Computed values

Within PBEsol ΔSCF on r²SCAN+rVV10 geometries, a C atom (bonded to H, N and C; one of 2 alike) of intact adsorbed pyridine on non-crystalline SiO2 carrying 4.1 fluorine atoms per nm² of surface (at a coverage of 0.69/nm²) (remark: its lab check passed, but had no case like this; one small patch, and a learned potential made the glass; the surface is metastable, as it has a lower form) is found to have an EB(C 1s) (adsorbate-free surface E_vac = 0, calibrated to one experimental line) of 292.21 eV.
A C atom (in C3H9HfO3; bonded to 3 H and O; one of 3 alike) of the adsorbed product of the step O-H* + Hf(OMe)4 → O-Hf(OMe)3* + MeOH on hydroxylated m-HfO2(-111) slab with 2.3 singly coordinated and 2.3 bridge-bonded OH groups per nm² of surface (at a coverage of 0.76/nm²) was studied in r²SCAN ΔSCF on r²SCAN+rVV10 geometries (remark: its lab check passed, but had no case like this; the product may have lower forms), where its EB(C 1s) (adsorbate-free surface E_vac = 0, calibrated to one experimental line) equals 291.98 eV.
A C atom (bonded to 3 H and C; one of 3 alike) of intact adsorbed tBuNH2 on Ru(0001) (clean surface) (at a coverage of 0.99/nm²) was studied in r²SCAN ΔSCF on r²SCAN+rVV10 geometries (remark: its lab check passed, but had no case like this), where its C 1s binding energy (referenced to the Fermi level, calibrated to one measured line) equals 284.64 eV.
A C atom (bonded to 3 H and Si; one of 3 alike) of intact adsorbed SiMe3F on Si(100)-p(2×2) (clean, buckled dimers) (at a coverage of 0.85/nm²) was studied in r²SCAN ΔSCF on r²SCAN+rVV10 geometries (remark: its lab check passed, but had no case like this; at best metastable, as a reacted form is lower), where its EB(C 1s) (adsorbate-free surface E_vac = 0, calibrated to one experimental line) equals 289.92 eV.